Calculated properties

α-cristobalite SiO₂(101) with 4.9 Q³ silanols/nm², C atom (in a molecule with no bond to the surface; bonded to 2 H, N and C) of intact adsorbed (3-aminopropyl)triethoxysilane, surface concentration Γ = 0.61 nm⁻² by r2SCAN ΔSCF on r2SCAN+rVV10 geometries (remark: not checked against measurements) → core-level C 1s binding-energy shift (relative to C bonded to 2 H, N and C in gaseous APTES) 0.55 eV, initial-state part of the C 1s shift (relative to C bonded to 2 H, N and C in gaseous APTES) 1.10 eV, final-state (screening) part of the C 1s shift (relative to C bonded to 2 H, N and C in gaseous APTES) -0.55 eV
alpha-Al₂O₃ [R-3c], C replacing Al paired with C replacing O, charge -1, atom: C with 1 C at 1.32 Å and 3 Al at 1.94 to 2.08 Å, part of the defect by r2SCAN ΔSCF (remark: such values missed their lab check; less sure, as charge may have moved towards the hole) → C 1s core-level binding energy shift relative to substitutional C on the Al site in charge state +1 -10.67 eV, final-state contribution to the C 1s core-level shift relative to C on the Al site in charge state +1 -0.48 eV
hydroxylated monoclinic HfO2(-111), with 2.3 terminal OH and 2.3 bridging OH per nm², C atom (bonded to H, C and N; one of 2 alike) of intact adsorbed 1,3-dimethylimidazol-2-ylidene, coverage 0.76 per nm² by r2SCAN ΔSCF on r2SCAN+rVV10 geometries (remark: not checked against measurements) → core-level C 1s binding-energy shift (relative to C bonded to H, C and N in gaseous IMe) 0.40 eV, initial-state part of the C 1s shift (relative to C bonded to H, C and N in gaseous IMe) 1.40 eV, final-state (screening) part of the C 1s shift (relative to C bonded to H, C and N in gaseous IMe) -1.00 eV
Ru(0001), with a quarter layer of O in hcp hollows (2×2), C atom (in CH3; bonded to 3 H, and to 3 Ru of the surface) of reacted AlHMe2 (split into CH4Al (on O and Ru) and CH3 (on Ru)), coverage 0.99 per nm² by PBEsol ΔSCF on r2SCAN+rVV10 geometries (remark: not checked against measurements; other products may be lower) → core-level C 1s binding-energy shift (relative to C bonded to 3 H and Al in gaseous AlHMe2, after adding the adsorbate-free surface's work function) -0.41 eV